ordered Ga0.75Al0.25P0.75Sb0.25 in Amm2
functional: r2SCAN meta-GGA
shear modulus (Hill average): 47.51 GPa
Young's modulus (Hill average): 117.7 GPa
Poisson's ratio (Hill average): 0.239
Vickers hardness (empirical estimate): 7.173 GPa
longitudinal speed of sound in a polycrystal: 5.755 km/s

L10 NiPt, non-spin-polarized
functional: DFT (PBEsol)
volume: 12.7 Å³ per atom